When Ge2Ni2PtRu (space group P4mm) is calculated with SCAN+rVV10, the electronic density of states near the Fermi level (within about 0.2 eV) is 0.754 states/eV per atom, the spin polarisation of the electronic states near the Fermi level is -51.18 % and the largest single-site spin moment (m_max) is 0.856 μB.